α-cristobalite SiO2(101) with 4.9 single silanols per nm², band of the Si-O stretch of OH bonded to Si (one mode per cell) at the reacting site after the step O-H* + Ir(EtCp)(cod) → O-Ir(cod)* + EtCpH (cod = 1,5-cyclooctadiene), 1.6 nm² cell by rev-vdW-DF2 (remark: not checked against measurements; the product may have lower forms) => infrared intensity (per cell, field normal to the surface) 38 km/mol